Calculated properties

[DFT (r2SCAN)] Cl on the Ni sublattice at the Σ9 (221)[1-10] symmetric tilt GB of CsCl-ordered NiAl, substituting for Ni 1.6 Å from the boundary plane, one solute atom per 0.74 nm² (remark: not checked against measurements; the solute relaxes over 1 Å off that site): energy change on moving the solute from a substitutional site in bulk NiAl to the segregation site = -0.59 eV